Calculated properties

Crystal; Symmetry; Method; Result
K₂Cr₃As₃; Amm2; r2SCAN; "As 4p orbital occupancy per atom 4.0; mean energy of the filled arsenic 4p states measured from the Fermi level -2.61 eV"
La₂Ni₃PtGe₄; P4̄m2; r2SCAN; "La 5d orbital occupancy per atom 2.3; mean energy of the filled lanthanum 5d states measured from the Fermi level -2.85 eV; La 4f orbital occupancy per atom 0.2; mean energy of the filled lanthanum 4f states measured from the Fermi level -1.98 eV; Ni 3d orbital occupancy per atom 8.8; mean energy of the filled nickel 3d states measured from the Fermi level -2.12 eV"